Simulation summary

Compound  Space group  Case  Functional  Result
cubic KTaO<sub>3</sub>  -  (110)-plane biaxial strain: +0.75%  DFT-r2SCAN  E<sub>strained</sub> − E<sub>unstrained</sub> 1.698 meV atom⁻¹; mean in-plane normal stress in the tension-positive convention 3.081 GPa
ordered BaMgSe<sub>0.5</sub>S<sub>1.5</sub>  Pmm2, #25  uniaxial strain ε = +2% along [001]  r²SCAN+D3(BJ)-ATM  E<sub>strained</sub> − E<sub>unstrained</sub> 2.584 meV atom⁻¹; applied uniaxial stress (σ > 0 for tension) 1.575 GPa
ordered PbS<sub>0.4</sub>Se<sub>0.4</sub>Te<sub>0.2</sub>  R3m, #160  under uniaxial strain of +2% in the [0001] direction, other dimensions fixed  AM05  E<sub>strained</sub> − E<sub>unstrained</sub> 2.588 meV atom⁻¹; applied uniaxial stress (σ > 0 for tension) 1.467 GPa
Mg<sub>2</sub>Al<sub>2</sub>Te<sub>4</sub>Se  P-3m1, #164  uniaxial strain ε = +0.5% along [1-100]  rVV10  E<sub>strained</sub> − E<sub>unstrained</sub> 0.126 meV atom⁻¹; applied uniaxial stress (σ > 0 for tension) 0.274 GPa
B2 AuMg  Pm-3m  +0.75% biaxial strain in the (001) plane  MACE-MPA-0 (machine-learned potential)  E<sub>strained</sub> − E<sub>unstrained</sub> 0.398 meV atom⁻¹; mean in-plane normal stress in the tension-positive convention 0.472 GPa
Zn<sub>2</sub>Ga<sub>2</sub>O<sub>5</sub>  R3m, #160  (10-10)-plane biaxial strain: +1.5%  MACE-MPA-0 (machine-learned potential)  E<sub>strained</sub> − E<sub>unstrained</sub> 3.041 meV atom⁻¹; mean in-plane normal stress in the tension-positive convention 2.822 GPa
ordered Sn<sub>0.25</sub>Si<sub>0.75</sub>  Pmmn, #59  (010)-plane biaxial strain: -1.5%  PET-OMat-S (machine-learned potential)  E<sub>strained</sub> − E<sub>unstrained</sub> 5.186 meV atom⁻¹; mean in-plane normal stress in the tension-positive convention -2.346 GPa
B20 CoSi  -  uniaxial strain ε = -2.4% along [110]  PET-OMat-S (machine-learned potential)  E<sub>strained</sub> − E<sub>unstrained</sub> 6.165 meV atom⁻¹; applied uniaxial stress (σ > 0 for tension) -7.762 GPa
YAl3O6  R3  +2.25% uniaxial strain along [0001], other dimensions held  BLYP  E<sub>strained</sub> − E<sub>unstrained</sub> 4.178 meV atom⁻¹; applied uniaxial stress (σ > 0 for tension) 5.893 GPa
Ba<sub>2</sub>InO<sub>3</sub>Br  P4/nmm, #129  (001)-plane biaxial strain: +1%  PBEsol+D3(BJ)  E<sub>strained</sub> − E<sub>unstrained</sub> 1.991 meV atom⁻¹; mean in-plane normal stress in the tension-positive convention 1.607 GPa
TiTaMnNi  F-43m, #216  (001)-plane biaxial strain: -1%  PET-MAD-S 1.6 (machine-learned potential)  E<sub>strained</sub> − E<sub>unstrained</sub> -0.693 meV atom⁻¹; mean in-plane normal stress in the tension-positive convention 0.874 GPa
ordered GeS<sub>0.2</sub>Se<sub>0.2</sub>Te<sub>0.6</sub>  Cm, #8  (001)-plane biaxial strain: +2%  DFT (LDA)  E<sub>strained</sub> − E<sub>unstrained</sub> 4.548 meV atom⁻¹; mean in-plane normal stress in the tension-positive convention 1.487 GPa
HfAuGa  F-43m, #216  (001)-plane biaxial strain: +1%  PET-OMat-S (machine-learned potential)  E<sub>strained</sub> − E<sub>unstrained</sub> 1.905 meV atom⁻¹; mean in-plane normal stress in the tension-positive convention 1.512 GPa
Ba5In  P4/mmm  +2.4% biaxial strain in the (100) plane  MACE-MPA-0 (machine-learned potential)  E<sub>strained</sub> − E<sub>unstrained</sub> 4.513 meV atom⁻¹; mean in-plane normal stress in the tension-positive convention 0.538 GPa
B<sub>2</sub>PAs  P-4m2, #115  (100)-plane biaxial strain: -1.5%  GFN1-xTB (tight binding)  E<sub>strained</sub> − E<sub>unstrained</sub> 6.987 meV atom⁻¹; mean in-plane normal stress in the tension-positive convention -6.094 GPa
wurtzite CdS  P63mc  +1.5% uniaxial strain along [1-100]  DFT-PBEsol  E<sub>strained</sub> − E<sub>unstrained</sub> 0.852 meV atom⁻¹; applied uniaxial stress (σ > 0 for tension) 0.756 GPa